First-principles data

We ran r2SCAN meta-GGA on IrPd14Ge5Te6 (Cm) and found that its E_form is -0.39 eV atom⁻¹.
We ran optB88-vdW on trigonal Bi2Te3 (P-3c1) and found that its E_form is -0.21 eV atom⁻¹. In the lab, Bi2Te3 (hexagonal, R-3m) shows a formation enthalpy of -78.7 kJ/mol (298 K).